Computed values

formula, case, theory, remark, F–Ta bond length [Å], height above the topmost non-hydrogen atom of the adsorbate-free surface [Å]
clean C54-TiSi₂(001), "F atom (in F4Ta; bonded to Ta; one of 2 alike) of reacted TaF5 (split into F4Ta (on Si and Ti) and F (on Ti)), adsorbed at a surface density of 0.64 × 10¹⁴ per cm²", r2SCAN+rVV10, "the thin slab distorts; the surface is metastable, as it has a lower form; other products may be lower", 1.88, 3.0